Computed values

TiTaNbAl5 in P4/mmm
functional: AM05
density of states within about 0.2 eV of the Fermi level: 0.352 states/eV per atom

TiNbMoAl in P4mm, [001]–[110] shear strain: +1.8%
functional: TM
density of states within about 0.2 eV of the Fermi level: 0.508 states/eV per atom
mean Fermi velocity: 2.832 10⁵ m/s
energy relative to the unstrained cell: 1.463 meV/atom
shear stress: 1.522 GPa